Simulation summary

Crystal  Functional  Remark  log₁₀ of the forward rate constant k_f (s⁻¹) at 200 °C  log₁₀ of the forward rate constant k_f (s⁻¹) at 300 °C  log₁₀ of the forward rate constant k_f (s⁻¹) at 400 °C  log10 k_b(300 °C) in s⁻¹, backward reaction
the reaction Ta(NH2)F5* → Ta(HF)(NH)F4* on N-terminated ε-TaN(10-11)  harmonic transition-state theory on r2SCAN+rVV10//rev-vdW-DF2  the same calculation in rev-vdW-DF2 missed its lab check on barriers; a bond is so stretched that an adsorbate may be little more than its pieces; the barrier may be far too high, as the path may not begin at the reactant's lowest pose; only an estimate, as no saddle converged  -1.1  1.4  3.1  6.2